DFT results

According to PET-OMat-S (machine-learned potential), In4NAs3 (P3m1) has a C44 of 21.75 GPa, a Poisson's ratio (Hill) of 0.310, an empirical-model Hv of 3.594 GPa, a longitudinal wave speed c_L in a polycrystal of 3.939 km s⁻¹, a shear sound speed (polycrystalline) of 2.068 km s⁻¹ and a Debye characteristic temperature from elastic data of 232.3 K.

At the MEAM (force field) level, Co7Ni2 (P-31m) shows a C44 of 79.05 GPa, a Poisson's ratio (Hill) of 0.313, a longitudinal wave speed c_L in a polycrystal of 6.044 km s⁻¹, a shear sound speed (polycrystalline) of 3.151 km s⁻¹ and a Debye characteristic temperature from elastic data of 471.6 K.

At the PET-MAD-S 1.6 (machine-learned potential) level, tetragonal Hg2SnSiAs4 (No. 121) shows a C44 of 37.32 GPa, a Poisson's ratio (Hill) of 0.317, a longitudinal wave speed c_L in a polycrystal of 3.788 km s⁻¹, a shear sound speed (polycrystalline) of 1.962 km s⁻¹ and a Debye characteristic temperature from elastic data of 219.9 K.

According to DFT-PBEsol, MgCdS2 (P4/mmm) has a C44 of 40.84 GPa, a Poisson's ratio (Hill) of 0.272, a longitudinal wave speed c_L in a polycrystal of 5.642 km s⁻¹, a shear sound speed (polycrystalline) of 3.156 km s⁻¹ and a Debye characteristic temperature from elastic data of 393.8 K.

According to PET-MAD-S 1.6 (machine-learned potential), LiAg2PSe4 (I-4) has a C44 of 15.99 GPa, a Poisson's ratio (Hill) of 0.359, a longitudinal wave speed c_L in a polycrystal of 3.451 km s⁻¹, a shear sound speed (polycrystalline) of 1.618 km s⁻¹ and a Debye characteristic temperature from elastic data of 187.6 K.

According to MACE-MPA-0 (machine-learned potential), rhombohedral RuPd2Si4 (No. 166) has a C44 of 69.79 GPa and a Poisson's ratio (Hill) of 0.431.

According to MACE-MPA-0 (machine-learned potential), rhombohedral CuSiO3 (No. 161) has a C44 of 80.39 GPa, a Poisson's ratio (Hill) of 0.309, a longitudinal wave speed c_L in a polycrystal of 8.281 km s⁻¹, a shear sound speed (polycrystalline) of 4.354 km s⁻¹ and a Debye characteristic temperature from elastic data of 702.8 K.

At the PET-OMat-S (machine-learned potential) level, MoCoGaC (P-3m1) shows a C44 of 96.50 GPa, a Poisson's ratio (Hill) of 0.303, a longitudinal wave speed c_L in a polycrystal of 5.883 km s⁻¹, a shear sound speed (polycrystalline) of 3.129 km s⁻¹ and a Debye characteristic temperature from elastic data of 454.5 K.

At the SevenNet-l3i5 (machine-learned potential) level, rhombohedral TiScBr6 (No. 148) shows a C44 of 22.51 GPa, a Poisson's ratio (Hill) of 0.165, a longitudinal wave speed c_L in a polycrystal of 3.190 km s⁻¹, a shear sound speed (polycrystalline) of 2.020 km s⁻¹ and a Debye characteristic temperature from elastic data of 214.8 K.

At the PET-OMat-S (machine-learned potential) level, tetragonal BaCu2P2 (No. 139) shows a C44 of 41.72 GPa, a Poisson's ratio (Hill) of 0.275, a longitudinal wave speed c_L in a polycrystal of 4.433 km s⁻¹, a shear sound speed (polycrystalline) of 2.469 km s⁻¹ and a Debye characteristic temperature from elastic data of 304.8 K.

According to MACE-MPA-0 (machine-learned potential), tetragonal VZnCd2 (No. 123) has a C44 of 45.18 GPa, a highest zone-center phonon frequency of the computed cell of 190.7 cm^-1, a Poisson's ratio (Hill) of 0.304, a longitudinal wave speed c_L in a polycrystal of 3.857 km s⁻¹, a shear sound speed (polycrystalline) of 2.046 km s⁻¹ and a Debye characteristic temperature from elastic data of 260.4 K.

According to PET-OMat-S (machine-learned potential), trigonal Cs2CeCl6 (No. 164) has a C44 of 2.74 GPa, a Poisson's ratio (Hill) of 0.292, a longitudinal wave speed c_L in a polycrystal of 2.149 km s⁻¹, a shear sound speed (polycrystalline) of 1.164 km s⁻¹ and a Debye characteristic temperature from elastic data of 117.7 K.

At the PET-OMat-S (machine-learned potential) level, hexagonal FePdNi6 (No. 187) shows a C44 of 56.52 GPa, a Poisson's ratio (Hill) of 0.323, a longitudinal wave speed c_L in a polycrystal of 5.477 km s⁻¹, a shear sound speed (polycrystalline) of 2.804 km s⁻¹ and a Debye characteristic temperature from elastic data of 413.7 K.

According to PET-OMat-S (machine-learned potential), Zr4TaC5 (I4/m) has a C44 of 150.8 GPa, a Poisson's ratio (Hill) of 0.214, a longitudinal wave speed c_L in a polycrystal of 7.596 km s⁻¹, a shear sound speed (polycrystalline) of 4.582 km s⁻¹ and a Debye characteristic temperature from elastic data of 647.8 K.

At the SevenNet-l3i5 (machine-learned potential) level, rhombohedral SrLa2TiO6 (No. 148) shows a C44 of 34.67 GPa, a Poisson's ratio (Hill) of 0.278, a longitudinal wave speed c_L in a polycrystal of 5.108 km s⁻¹, a shear sound speed (polycrystalline) of 2.833 km s⁻¹ and a Debye characteristic temperature from elastic data of 380.1 K.

At the PET-OMat-S (machine-learned potential) level, tetragonal FePt6Cu (No. 123) shows a C44 of 95.82 GPa, a Poisson's ratio (Hill) of 0.337, a longitudinal wave speed c_L in a polycrystal of 4.023 km s⁻¹, a shear sound speed (polycrystalline) of 1.996 km s⁻¹ and a Debye characteristic temperature from elastic data of 271.9 K.